DFT results

NaAgSe in P4/nmm, neutral Na vacancy, 24-atom cell by DFT-LDA → mean outward shift of the defect site's first shell of neighbours -0.015 Å, largest shift of a host atom 0.065 Å
PtGeSb$_2$Te$_5$ in #156, neutral $\mathrm{Vac_{Sb}}$ (site 2 of 2), 36 atoms/cell by rev-vdW-DF2 → mean outward shift of the defect site's first shell of neighbours -0.114 Å, largest shift of a host atom 0.202 Å
CaCdF$_4$ in #166, neutral $\mathrm{Vac_{F}}$ (next to 3 Ca and 1 Cd), 24 atoms/cell by GGA-PBEsol → mean outward shift of the defect site's first shell of neighbours 0.085 Å, largest shift of a host atom 0.263 Å
Li$_4$Na$_2$HgPb in #123, neutral $\mathrm{Na_{Pb}}$, 32 atoms/cell by r2SCAN meta-GGA → mean outward shift of the defect site's first shell of neighbours 0.229 Å, largest shift of a host atom 0.237 Å
Ga4Te3S in P3m1, neutral S-on-Te antisite (site 2 of 3), 32-atom cell by PBE+D3(BJ) → mean outward shift of the defect site's first shell of neighbours -0.098 Å, largest shift of a host atom 0.100 Å
Si$_2$GeN$_4$ in #1, neutral $\mathrm{Vac_{Si}}$ (site 8 of 8), 28 atoms/cell by r2SCAN meta-GGA → mean outward shift of the defect site's first shell of neighbours 0.097 Å, largest shift of a host atom 0.250 Å
TaW3Se8 in Pmm2, neutral Se vacancy (site 3 of 4), 24-atom cell by PBE+D3(BJ) → mean outward shift of the defect site's first shell of neighbours -0.065 Å, largest shift of a host atom 0.092 Å
NiCO$_3$ (nickel carbonate) in #167, neutral $\mathrm{Vac_{O}}$, 30 atoms/cell by GGA-PBE → mean outward shift of the defect site's first shell of neighbours -0.152 Å, largest shift of a host atom 0.154 Å
MAX-phase Ti$_2$AlN, neutral $\mathrm{Vac_{Al}}$, 32 atoms/cell by GGA-PBE → mean outward shift of the defect site's first shell of neighbours -0.008 Å, largest shift of a host atom 0.049 Å
Ag$_3$As (silver arsenide) in #185, neutral $\mathrm{Vac_{As}}$, 24 atoms/cell by GGA-PBEsol → mean outward shift of the defect site's first shell of neighbours -0.156 Å, largest shift of a host atom 0.575 Å
Pd$_5$InAs in #123, neutral $\mathrm{Vac_{In}}$, 28 atoms/cell by GGA-PBEsol → mean outward shift of the defect site's first shell of neighbours -0.031 Å, largest shift of a host atom 0.050 Å
Mn$_2$PtNi$_5$ in #123, neutral $\mathrm{Vac_{Ni}}$ (next to 4 Mn, 6 Ni and 2 Pt), 32 atoms/cell by GGA-PBEsol → mean outward shift of the defect site's first shell of neighbours -0.019 Å, largest shift of a host atom 0.057 Å
Zr$_3$Si$_3$N$_8$ in #146, neutral $\mathrm{Vac_{N}}$ (next to 3 Si), 28 atoms/cell by r2SCAN meta-GGA → mean outward shift of the defect site's first shell of neighbours 0.056 Å, largest shift of a host atom 0.159 Å
NaSrIn$_3$P$_4$ in #215, neutral $\mathrm{P_{In}}$, 36 atoms/cell by GGA-PBE → mean outward shift of the defect site's first shell of neighbours -0.250 Å, largest shift of a host atom 0.252 Å
TiTaSi$_4$ in #38, neutral $\mathrm{Ti_{Ta}}$, 30 atoms/cell by GGA-PBEsol → mean outward shift of the defect site's first shell of neighbours -0.029 Å, largest shift of a host atom 0.038 Å
ordered InTe$_{0.125}$Se$_{0.125}$S$_{0.75}$ in #8, neutral $\mathrm{Se_{S}}$ (site 4 of 4), 32 atoms/cell by GGA-PBE → mean outward shift of the defect site's first shell of neighbours 0.062 Å, largest shift of a host atom 0.120 Å
CuO (cupric oxide) in #131, neutral $\mathrm{Vac_{Cu}}$, 32 atoms/cell by GGA-PBE → mean outward shift of the defect site's first shell of neighbours 0.194 Å, largest shift of a host atom 0.199 Å
WO$_3$ (tungsten trioxide) in #129, neutral $\mathrm{Vac_{O}}$ (next to 2 W), 32 atoms/cell by GGA-PBE → mean outward shift of the defect site's first shell of neighbours 0.209 Å, largest shift of a host atom 0.422 Å
Ru (ruthenium), neutral $\mathrm{Vac_{Ru}}$, 36 atoms/cell by GGA-PBE → mean outward shift of the defect site's first shell of neighbours -0.002 Å, largest shift of a host atom 0.025 Å
ordered Ta$_{0.5}$Nb$_{0.5}$Te$_4$ in #89, neutral $\mathrm{Vac_{Nb}}$, 40 atoms/cell by GGA-PBEsol → mean outward shift of the defect site's first shell of neighbours -0.153 Å, largest shift of a host atom 0.337 Å
Si4Ge3C in P-43m, neutral Ge vacancy, 32-atom cell by GGA-PBE → mean outward shift of the defect site's first shell of neighbours -0.414 Å, largest shift of a host atom 0.467 Å
GaAl$_2$AsSb$_2$ in #8, neutral $\mathrm{Vac_{Al}}$, 30 atoms/cell by r2SCAN meta-GGA → mean outward shift of the defect site's first shell of neighbours -0.286 Å, largest shift of a host atom 0.403 Å
RuCuAl$_4$ in #97, neutral $\mathrm{Vac_{Cu}}$, 24 atoms/cell by GGA-PBEsol → mean outward shift of the defect site's first shell of neighbours -0.033 Å, largest shift of a host atom 0.064 Å
Zn$_6$S$_2$Se$_3$Te in #156, neutral $\mathrm{Vac_{S}}$ (site 1 of 2), 36 atoms/cell by GGA-PBEsol → mean outward shift of the defect site's first shell of neighbours -0.201 Å, largest shift of a host atom 0.726 Å